We ran DFT-PBEsol on YCo2Ge2 (space group I4/mmm) and found that its ΔEf is -0.66 eV per atom.